Task: estimate the r2SCAN+rVV10 result for a freestanding HfO2 membrane with (001) faces and 12 cation layers, derived from the polar oIII polymorph (Pca2_1) (polar c axis, 1 O²⁻ moved from the negative face to the positive face per 1×2 surface supercell of 52 Å²) (remark: not checked against measurements).
Answer: mean bond length of O bound to 2 cations (at the polarization's positive face) 1.98 Å, mean Bader charge of O bound to 2 cations (at the polarization's positive face) -1.26 e, mean bond length of O bound to 4 cations (at the polarization's positive face) 2.23 Å and mean Bader charge of O bound to 4 cations (at the polarization's positive face) -1.37 e